Simulation summary

crystal  symmetry  system  functional  remark  energy of adsorption per hydrogen atom from 1/2 H2, negative when bound, neglecting zero-point vibrations [eV]
MoSi2  I4/mmm, #139  isolated 0.78 nm thick (001) slab, slab of 6 atomic layers cleaved to leave Si 1.29 Å above the underlying Mo plane on each face, upper face carrying an ordered array of 9.7 H adatoms per nm²  PBEsol on rescaled r2SCAN geometries  not checked against measurements  -0.57
RuAl  Pm-3m  free-standing 1.12 nm thick (111) film, 13 atomic layers, both faces Al-terminated, with 6.5 H atoms/nm² adsorbed in an ordered layer on the top face  RPBE on rescaled r2SCAN geometries  not checked against measurements  -0.70
NiSi  Pnma  free-standing 0.77 nm thick (100) film, 12 atomic layers, both faces Si-terminated and cut 0.87 Å above the next Ni layer, with 5.4 H atoms/nm² adsorbed in an ordered layer on the top face  RPBE on rescaled r2SCAN geometries  not checked against measurements  -0.23
Rh  Fm-3m, #225  isolated 1.14 nm thick (100) slab, 6 atomic layers thick, top surface covered by an ordered hydrogen overlayer at 6.9 atoms nm⁻²  r²SCAN  not checked against measurements  -0.60
AlCo  Pm-3m, #221  isolated 1.2 nm thick (110) slab, 6 atomic layers thick, top surface covered by an ordered hydrogen overlayer at 8.9 atoms nm⁻²  GGA-PBEsol  not checked against measurements  -0.90
Ir  Fm-3m, #225  isolated 0.77 nm thick (100) slab, 4 atomic layers thick, top surface covered by an ordered hydrogen overlayer at 6.7 atoms nm⁻²  PBEsol on rescaled r2SCAN geometries  not checked against measurements  -0.90